We ran rev-vdW-DF2 on a neutral interstitial C atom in ordered Ta₀.₅Nb₀.₅S₂ (P6̄m2) (24-atom simulation cell) (remark: doubtful) and found that its average DOS within approximately ±0.4 eV of the Fermi level is 0.537 states/eV per atom.
When a Ge-on-As substitution in PtAs (P6₃/mmc) (dopant: Ge, 25%) is calculated with PBE, the average DOS within approximately ±0.4 eV of the Fermi level is 0.464 states/eV per atom.
When a neutral W vacancy in WMo3N4 (P-3m1) (32-atom cell) is calculated with PBEsol, the average DOS within approximately ±0.4 eV of the Fermi level is 0.395 states/eV per atom.
We ran rev-vdW-DF2 on As substituting for Ge (5-fold site) in LaIrGe3 (I4mm) (1 in 15) and found that its average DOS within approximately ±0.4 eV of the Fermi level is 0.313 states/eV per atom.
We ran WC on an Al-on-Ge substitution (4-fold site) in Ge₂Si₃C₃Sn₂ (P3m1) (dopant: Al, 16.7%) and found that its average DOS within approximately ±0.4 eV of the Fermi level is 0.116 states/eV per atom.
We ran r2SCAN on a Cu-on-Ni substitution (next to 4 Co, 4 Ni and 4 Pt) in Co₃Pt₂Ni₃ (P4̄m2) (doped with 16.7% copper and biaxially strained by +0.8% in the (001) plane) and found that its average DOS within approximately ±0.4 eV of the Fermi level is 0.848 states/eV per atom, its spin polarisation in the vicinity of the Fermi level is -65.24 %, its net spin magnetization integrated over the cell is 16.89 μB and its maximum local spin moment is 2.043 μB.
When Se substituting for S in ZrS (P4/nmm) (1 in 16) is calculated with LDA, the average DOS within approximately ±0.4 eV of the Fermi level is 0.579 states/eV per atom.
We ran r2SCAN+rVV10 on the neutral S vacancy (site 1 of 4) in TaMo₃S₈ (Pmm2) (24-atom simulation cell) and found that its average DOS within approximately ±0.4 eV of the Fermi level is 0.288 states/eV per atom.
When Ga substituting for Nb in NbSi3C4 (P3m1) (1 in 4) is calculated with WC, the average DOS within approximately ±0.4 eV of the Fermi level is 0.151 states/eV per atom.
When TiAu₄ (C2/m) is calculated with r2SCAN (remark: doubtful), the average DOS within approximately ±0.4 eV of the Fermi level is 0.488 states/eV per atom.
When a P-on-Cl substitution (site 2 of 5) in heptascandium decachloride (C2/m) (1 out of 20) is calculated with AM05, the average DOS within approximately ±0.4 eV of the Fermi level is 0.595 states/eV per atom.
We ran PBE on a neutral W vacancy (6-fold site) in Hf2ZrW3N6 (P-6) (36-atom cell) and found that its average DOS within approximately ±0.4 eV of the Fermi level is 0.173 states/eV per atom.